## MnP-type NiSi (Pnma), +2.25% uniaxial strain along [010]
MACE-MPA-0 (machine-learned potential) results
E_strain: 1.016 meV atom⁻¹
tension-positive uniaxial stress: 1.160 GPa

## ordered Al0.5In0.5WO4 (P-3m1)
DFT (PBEsol) results
stiffness matrix element C33: 36.00 GPa
stiffness matrix element C44: 19.35 GPa
Poisson's ratio (Hill): 0.252
polycrystalline longitudinal elastic wave velocity vl: 3.794 km/s
transverse sound velocity vt of the polycrystalline aggregate: 2.184 km/s
Debye temperature from elastic constants: 285.2 K

## Rh2IrSb (I4/mmm)
DFT (PBEsol) results
remark: without LO-TO splitting
highest Γ-point phonon frequency: 206 cm-1

## Ga7P2As5 (R3m)
HSE06 hybrid DFT results
calculated Eg^dir: 1.684 eV

## MoNi3 (Pmmm)
HSE06 hybrid DFT results
DOS near EF (about ±0.2 eV): 0.539 states/eV per atom
average vF: 4.932 10⁵ m/s

## MgAsO3 (R-3)
SevenNet-0 (machine-learned potential) results
softest optical mode frequency at q = 0 (negative if unstable): -217.7 cm-1

## In4GaP2Sb3 (R3m), +2% biaxial strain in the (0001) plane
r2SCAN meta-GGA results
remark: without LO-TO splitting
highest Γ-point phonon frequency: 332 cm-1

## Na2AsF5 (I4mm)
PET-MAD-S 1.6 (machine-learned potential) results
remark: without LO-TO splitting
highest Γ-point phonon frequency: 662 cm-1

## YPd2Al (P6_3/mmc)
PET-OMAD-S (machine-learned potential) results
remark: without LO-TO splitting
highest Γ-point phonon frequency: 289 cm-1

## ordered Hf0.5Zr0.5S1.5Te0.5 (P3m1), under biaxial strain of -0.75% in the (0001) plane
r²SCAN+D3(BJ) results
softest optical mode frequency at q = 0 (negative if unstable): 25.24 cm-1

## HfSnGe2O8 (Imm2)
DFT (PBEsol) results
direction-averaged hole mass mh (harmonic mean): 1.570 m_0
Hill-averaged shear modulus GH: 97.92 GPa
Young's modulus E in the Hill approximation: 253.8 GPa
Poisson's ratio (Hill): 0.296
polycrystalline longitudinal elastic wave velocity vl: 6.837 km/s

## SbP3O4F4 (P1), on the lattice of AsP3O4F4
r²SCAN+D3(BJ) results
⟨dNN⟩: 1.654 angstrom
Sb-site bond length averaged over the 3 nearest neighbours: 1.972 angstrom